DFT results

wurtzite GaAs by MS2 => lowest optical phonon at the zone centre (negative if imaginary) 54.75 cm⁻¹
Ga3AlAs3Sb [Pmm2] by GFN1-xTB (tight binding) => bulk modulus 59 GPa
Cd2HgSTe2 [Imm2, orthorhombic], uniaxially strained by -1.6% along [001] by r2SCAN => energy relative to the unstrained cell 0.609 meV/atom, uniaxial stress, positive in tension -0.333 GPa
AgSbTi2O6 [R3, rhombohedral] by optB88-vdW => volume 13.3 Å³ per atom
Hf2GeSiO8 [C2/m, monoclinic] by PET-MAD-S 1.6 (machine-learned potential) => shear modulus (Hill average) 136.2 GPa, Young's modulus (Hill average) 345.2 GPa, Poisson's ratio (Hill average) 0.268, longitudinal speed of sound in a polycrystal 7.457 km/s, transverse speed of sound in a polycrystal 4.200 km/s, elastic Debye temperature 635.3 K
TlGaAs2 [P4/mmm, tetragonal] by PBEsol => shear modulus (Hill average) 23.44 GPa, Young's modulus (Hill average) 62.35 GPa, elastic constant C11 94.97 GPa, elastic constant C12 53.09 GPa, elastic constant C13 48.27 GPa, elastic constant C33 70.27 GPa
AlGaN2 [R-3m, rhombohedral] by PBE => static dielectric constant 34.6
CdZnSeTe [P3m1, trigonal] by WC (remark: without LO-TO splitting) => highest zone-center phonon 215 cm⁻¹